Calculated properties

[hybrid DFT (HSE06)] orthorhombic PdRb2ClF2Br (Amm2, No. 38): volume = 27 Å³/atom
[DFT (r2SCAN)] tetragonal rubidium bromide RbBr2 (I4/mmm, No. 139): volume = 41 Å³/atom
[rSCAN] tetragonal zirconium nickel germanide ZrNiGe (P4/nmm, No. 129): volume = 16 Å³/atom
[DFT (r2SCAN)] In2Ga3N3Sb2 (R3m): volume = 19 Å³/atom
[SOGGA11] SnSi2Ge4C (Pm): volume = 20 Å³/atom
[DFT (PBEsol)] tetragonal Ba2Rb2AsSb (P4mm, No. 99): volume = 46 Å³/atom
[mBEEF] Ti2NbAl3 (P-3m1): volume = 16 Å³/atom
[HISS] tetragonal Fe-Mn compound FeMn4 (I4/m, No. 87), pressure: 12 GPa: volume = 15 Å³/atom